When orthorhombic Co1 Mo1 Ni2 (Cmcm, #63) is calculated with OFR2 (remark: doubtful: it includes the strain energy of another functional's geometry), the ΔE_f is -0.1 eV atom⁻¹.
We ran DFT-PBEsol on a (100)-oriented surface of tetragonal Ca1 Ge1 Ni1 (P4/nmm, #129) (10.3 Å thick film) and found that its N(E) within ~0.2 eV of E_F is 0.801 states/eV per atom.
We ran DFT-PBEsol on a (101)-oriented surface of tetragonal Br2 Cl4 Rb2 V1 (I4/mmm, #139) (11.5 Å thick film) and found that its work function φ is 5.3 eV.
When trigonal Mg6 Pd2 Zn1 (P-3m1, #164) is calculated with PET-OMAD-S (machine-learned potential), the wavenumber of the lowest-lying optical phonon at the Brillouin zone centre (negative if imaginary) is 47.53 cm⁻¹.